Simulation summary

| Formula | Space group | Case | Method | Remark | Result |
|---|---|---|---|---|---|
| Be₂Na₄K₂O₅ | P4₂/mnm | sodium-on-potassium antisite, under the most favorable growth conditions for the defect | r2SCAN with HSE06 band edges | Its formation energy is below zero at every Fermi level, so either the crystal takes up this defect in bulk, or a competing phase that would limit it isn't listed | formation energy (charge 0, Fermi level at VBM) -0.16 eV |
| MoErO₄Cl | C2/m | oxygen-on-chlorine antisite, under the most favorable growth conditions for the defect | r2SCAN with HSE06 band edges | - | formation energy (charge +1, Fermi level at VBM) 0.47 eV; formation energy (charge 0, Fermi level at VBM) 2.14 eV; formation energy (charge -1, Fermi level at VBM) 4.06 eV |
| ZrSnF6 | P2/c | Dy on Sn's site, in the growth that favours it most | r2SCAN+rVV10 with HSE06 band edges | - | formation energy (charge +1, Fermi level at VBM) -1.56 eV; formation energy (charge 0, Fermi level at VBM) 2.02 eV; formation energy (charge -1, Fermi level at VBM) 6.12 eV |
| ordered KMgAs₀.₅P₀.₅ | P4mm | hydrogen interstitial defect, under the most favorable growth conditions for the defect | r2SCAN+rVV10 with HSE06 band edges | further charges may be stable | formation energy (charge +1, Fermi level at VBM) 0.34 eV; formation energy (charge -1, Fermi level at VBM) 3.22 eV |
| ordered BeSn₀.₅Si₀.₅As₂ | I4̄ | hydrogen interstitial defect, under the most favorable growth conditions for the defect | r2SCAN with HSE06 band edges | - | formation energy (charge +1, Fermi level at VBM) 1.29 eV; formation energy (charge -1, Fermi level at VBM) 2.76 eV |
| rhombohedral Sb₂Te₃ | - | missing antimony atom, under the most favorable growth conditions for the defect | r2SCAN+rVV10 with HSE06 band edges | - | formation energy (charge 0, Fermi level at VBM) 0.35 eV; formation energy (charge -1, Fermi level at VBM) 0.35 eV; formation energy (charge -2, Fermi level at VBM) 0.35 eV; formation energy (charge -3, Fermi level at VBM) 0.36 eV |
| Ti₇LiCs₃O₁₆ | P1 | magnesium incorporated on the lithium sublattice, under the most favorable growth conditions for the defect | r2SCAN with HSE06 band edges | further charges may be stable | formation energy (charge +1, Fermi level at VBM) -4.60 eV |
| CaLu2O4 | Pnma | O vacancy, site 4c at 0.49 0.25 0.29, in the growth that favours it most | r2SCAN with HSE06 band edges | further charges may be stable | formation energy (charge +2, Fermi level at VBM) -6.44 eV; formation energy (charge +1, Fermi level at VBM) -3.41 eV; formation energy (charge 0, Fermi level at VBM) 0.59 eV |